* Rb2AgNbSe4 [Fddd]: r2SCAN+rVV10 magnetic moment per atom 0.00 Bohr magnetons per atom
* NbO2 [I41/amd]: DFT-r2SCAN magnetic moment per atom 0.00 Bohr magnetons per atom
* Ta₂Hf₃Zn₂O₁₃ [P1]: DFT-HSE06 magnetic moment per atom 0.00 Bohr magnetons per atom
* Pd₂SrGe [R-3m]: DFT-r2SCAN magnetic moment per atom 0.00 Bohr magnetons per atom
* CrCaF₄ [P-1]: r2SCAN+U magnetic moment per atom 0.00 Bohr magnetons per atom
* H₆O₂NaAl₃F₁₂ [P6₃/mmc]: r2SCAN+rVV10 magnetic moment per atom 0.00 Bohr magnetons per atom
* YCo2Al5 [Immm]: DFT-r2SCAN magnetic moment per atom 0.00 Bohr magnetons per atom
* Fr2AgTaS4 [Fddd]: r2SCAN+rVV10 magnetic moment per atom 0.00 Bohr magnetons per atom
* ZnSm₂BaO₅ [Pnma]: DFT-HSE06 (remark: 4f moments left out) magnetic moment per atom 0.00 Bohr magnetons per atom
* AgMg₅ [P-6m2]: DFT-r2SCAN magnetic moment per atom 0.00 Bohr magnetons per atom
* Nb₂Na₅KO₈ [P-4]: DFT-r2SCAN magnetic moment per atom 0.00 Bohr magnetons per atom
* EuSiSe3 [P-1]: r2SCAN+rVV10 (remark: the magnetic order is undecided) magnetic moment per atom 1.40 Bohr magnetons per atom
* SrCaMgP2 [Cmc21]: DFT-HSE06 magnetic moment per atom 0.00 Bohr magnetons per atom
* dipotassium tetrachlorocobaltate [P2₁/m]: DFT-r2SCAN magnetic moment per atom 0.00 Bohr magnetons per atom
* La9Mn2I8 [P-3m1]: DFT-r2SCAN magnetic moment per atom 0.00 Bohr magnetons per atom
* silver bismuth sulphide [R-3m]: DFT-r2SCAN magnetic moment per atom 0.00 Bohr magnetons per atom
* OsReCl6 [P-31m]: r2SCAN+rVV10 magnetic moment per atom 0.00 Bohr magnetons per atom
* SrEuNb2O6 [Fm-3m]: DFT-r2SCAN magnetic moment per atom 0.70 Bohr magnetons per atom
* Cr₂H₁₁N₅ [Pm]: r2SCAN+rVV10 magnetic moment per atom 0.00 Bohr magnetons per atom
* AuNiMn₂As₂ [P-4m2]: DFT-r2SCAN magnetic moment per atom 1.50 Bohr magnetons per atom
* cupric ferrite [P2₁/m]: r2SCAN+rVV10 magnetic moment per atom 0.14 Bohr magnetons per atom [experiment: CuFe2O4 (spinel, Fd-3m): saturation moment per atom = 0.186 μB (from saturation magnetisation)]
* diiron nickel tetraoxide [Pmma]: DFT-r2SCAN magnetic moment per atom 0.00 Bohr magnetons per atom [experiment: NiFe2O4 (inverse spinel, Fd-3m): saturation moment per atom = 0.329 μB (extrapolated to 0 K)]
* FeIBr [Cm]: r2SCAN+U magnetic moment per atom 0.00 Bohr magnetons per atom
* AuFe₃N [Pm-3m]: DFT-PBE magnetic moment per atom 1.48 Bohr magnetons per atom